1. GaAl7N8 (Amm2), neutral Al vacancy (site 3 of 5), 48-atom cell, from the pure elements: DFT (PBEsol) (remark: doubtful) energy of formation 7.96 eV